Computed values

Crystal; Symmetry; Theory; Enthalpy of formation [eV atom⁻¹]
Y₄Ir₇Si₆; Im3̄m; DFT-r2SCAN; -1.09